Computed values

amorphous In-Ga-O with In:Ga = 1:5, O atom (bonded to 3 Ga; 2.80 Å from the defect) at an O vacancy (charge +2; the missing O was bonded to 3 Ga; nearest metals Ga at 2.0 Å, Ga at 2.2 Å, Ga at 2.3 Å, Ga at 3.2 Å and Ga at 3.9 Å) | LAK on r2SCAN geometries (remark: such values missed their lab check; a learned potential made the glass) | ¹⁷O quadrupolar coupling constant C_Q 5.00 MHz